DFT results

Q: What does GGA-PBEsol give for Sc2PtSn (space group P4/mmm)?
A: The ΔHf is -0.9 eV/atom.

Q: What does GGA-PBEsol give for SrMgGe (space group Pnma)?
A: The ΔHf is -0.6 eV/atom.

Task: estimate the r²SCAN result for BaSrIn2I6 (space group R3).
Answer: ΔHf -1.5 eV/atom

Q: What does LDA give for a sheet of Ag2BrCl3 (space group Pm) (1 layer) (remark: doubtful: it includes the strain energy of another functional's geometry)?
A: The ΔHf is -0.4 eV/atom.

Task: estimate the HSE result for Ti2PdCu2Zn2 (space group R-3m) (remark: doubtful: it includes the strain energy of another functional's geometry).
Answer: ΔHf -0.2 eV/atom

Q: What does HSE give for Ni4Co8Pd3Pt (space group P3m1) (remark: doubtful)?
A: The ΔHf is -0.2 eV/atom.

Q: What does r²SCAN give for Ti3CrCN3 (space group R3m)?
A: The ΔHf is -1.5 eV/atom.

Task: estimate the PBEsol+D3(BJ) result for Ba2ZnIn (space group Fm-3m) (remark: doubtful: it includes the strain energy of another functional's geometry).
Answer: ΔHf -0.2 eV/atom

Q: What does rVV10 give for a 2D slab of ordered Hf0.8Zr0.2SSe (space group Cm) (1-layer)?
A: The ΔHf is -1.4 eV/atom.

Task: estimate the r²SCAN result for Ni3Ag5 (space group Cmmm).
Answer: ΔHf 0.3 eV/atom

Task: estimate the r2SCAN+D3(BJ) result for Zr3SnS8 (space group Cm).
Answer: ΔHf -1.5 eV/atom

Q: What does PET-OMat-S+D3(BJ) (machine-learned potential) give for a 2D slab of Sc2BiSbTe6 (space group Pm) (1-layer)?
A: The ΔHf is -0.6 eV/atom.

Q: What does r²SCAN give for Nb3Mo2CrC4N2 (space group C2/m) (remark: not the ground state; doubtful: it includes the strain energy of another functional's geometry)?
A: The ΔHf is -0.3 eV/atom.

In experiments on Fe2B (I4/mcm), the formation enthalpy is -17 kcal/mol, or -0.246 eV/atom (298 K).
Task: estimate the GGA-PBEsol result for tetragonal Fe2B (space group I4/mcm).
Answer: ΔHf -0.4 eV/atom

Q: What does r²SCAN give for Cu3Ga3S4O2 (space group P-1) (remark: doubtful: it includes the strain energy of another functional's geometry)?
A: The ΔHf is -0.8 eV/atom.

Q: What does r²SCAN give for La2YIn3Se5S (space group P1)?
A: The ΔHf is -1.6 eV/atom.